TiI₄* + AlI₃* → AlI₄* + TiI₃* on Al₃Ti(110) (Al termination); harmonic transition-state theory on RPBE//rev-vdW-DF2 (remark: a pose with a barely broken bond is lower; the program warned about an electronic state; close to its periodic image, so may depend on the cell's size; only an estimate, as no saddle converged; further bonds break past the saddle); base-10 logarithm of the per-site reverse rate constant in s⁻¹ at 300 °C and unit coverages 4.0
the aqueous cleavage of the Si-O bond of Si(OH)3-OB(OH)2 (a cluster model of borosilicate glass) by HF, 3 further explicit waters, etchant at 1 mol/L, associative path; ωB97M-V/SMD//B3LYP-D4 (remark: this method missed its lab check); free energy of activation ΔG_act (25 °C, max. rise from reactants or any prior minimum) 63.2 kJ mol⁻¹; log10 k (Eyring, per bond, k in s⁻¹, 25 °C, 1 M etchant) 1.7; base-10 logarithm of the second-order rate constant per bond in L/(mol·s) from the Eyring equation at 25 °C and infinite dilution 1.7
pentatitanium trisilicide (Ti₅Si₃) (P6₃/mcm, no. 193), Co_Si, rich limits set by the pure elements or spontaneous vacancies, ignoring other compounds; PBEsol on r2SCAN geometries (remark: not checked against measurements); defect formation energy of dissolved Co, Ti-rich chemical potentials, bulk Co reference -0.19 eV; defect formation energy of dissolved Co, Si-rich chemical potentials, bulk Co reference 2.04 eV
bare ruthenium(0001), HfCl4 adsorbed on a full inhibitor layer of butylamine (bound by BuNH2 → C4H10N* + ½ H2; 2.5 per nm²), less one molecule per cell,, 1.57 nm² cell; transition-state theory on optB88-vdW//r2SCAN+rVV10 (remark: not checked against measurements; with estimated vibrations); molecular desorption activation energy from the local Arrhenius slope at 250 °C 2.60 eV; log10 of the molecular desorption rate constant in s⁻¹ at 150 °C -13.4; log10 of the molecular desorption rate constant in s⁻¹ at 250 °C -7.5; log10 of the molecular desorption rate constant in s⁻¹ at 350 °C -3.4
dizirconium silicide (Zr₂Si) (I4/mcm, no. 140), substitutional O (O_Si) in the off-centre configuration; PBEsol + defect scattering theory (remark: not checked against measurements); orientationally averaged specific residual resistivity (dilute limit) 29.2 μΩ cm per at.%
Ir(111) surface with a 1/4 ML (2×2) oxygen overlayer in fcc hollow sites, Si atom (bonded to O and 3 Ir of the surface) of reacted SiH3 (split into Si (on Ir and O), OH (with O from the slab, with no bond to the surface) and 2 × H (on Ir)), coverage 0.98 per nm²; r2SCAN+rVV10 (remark: other products may be lower); Si–O bond length to the surface 1.61 Å; minimum Si–Ir bond distance to the substrate 2.27 Å; Si-Ir bond length to surface (max) 2.34 Å; height along the surface normal, measured from the adsorbate-free slab's topmost heavy atom 0.5 Å
In-Ga-Zn oxide (amorphous, 2:1:3 metal atomic ratio), In atom (with a share of the trapped electrons; neighbours O at 2.08, 2.20 and 2.32 Å; nearest metal Zn at 2.61 Å; 1.65 Å from the defect) at an O vacancy (charge 0; the missing O was bonded to 2 In and 2 Zn; nearest metals Zn at 1.6 Å, In at 1.7 Å, In at 2.4 Å, Zn at 2.4 Å and Zn at 3.7 Å); r²SCAN (remark: not checked against measurements; a learned potential made the glass; with the core hole its sign may differ); ΔEB(In 1s, initial state) with respect to the pristine-film In average -0.12 eV; initial-state chemical shift of the In 1s XPS binding energy from the same atom's defect-free value 0.12 eV
cobalt (Co) (Fm3̄m, no. 225), bound vacancy–oxygen pair, ferromagnetic, O next to 5 Co; RPBE; shortest oxygen-cobalt distance 1.92 Å; off-centre distance of oxygen from the closest ideal cobalt site (vacated) 1.56 Å
the gas-phase dissociative ionization e⁻ + WO(NMe2) → W(NMe2)⁺ + O + 2 e⁻; r2SCAN-D4//ωB97X-D3(BJ) (remark: not checked against measurements); thermodynamic threshold energy at 0 K 13.80 eV
monoclinic (P21/c) ZrO2 with Al on 6.25% of the cation sites, compensating vacancies on 1.56% of the O sites and uncompensated vacancies on 1.56% of the O sites, stress-free, one quasi-random Zr30Al2O62 cell; DFT-LDA (remark: not checked against measurements); pseudocubic short-axis length 5.084 Å; bpc (apc ≤ bpc ≤ cpc) 5.140 Å; longest pseudocubic axis 5.228 Å
slab model of the orthorhombic Pca21 ZrO₂ (001) surface (free-standing, 6 cation layers), polar axis c, with 3 H2O taken up on each face per 27 Å² cell, faces named by its polarization as cut; r2SCAN+rVV10 (remark: not checked against measurements; the film left that phase as it relaxed, and what it became depends on the search); average bond length in cation layer 1 from the positive polar surface 2.139 Å; average bond length in cation layer 2 from the positive polar surface 2.129 Å; average bond length in cation layer 3 from the positive polar surface 2.128 Å; average bond length in cation layer 4 from the positive polar surface 2.128 Å; average bond length in cation layer 5 from the positive polar surface 2.130 Å; average bond length in cation layer 6 from the positive polar surface 2.135 Å
tantalum mononitride (TaN) (P6̄m2, no. 187), WC-type structure, in shear on (10-10) along [0001], other stresses relaxed; r²SCAN; smallest tantalum–nitrogen separation at maximum stress between atoms that were neighbours at zero strain 2.13 Å; longest Ta-N distance at maximum stress among pairs that are neighbours in the undeformed lattice 2.53 Å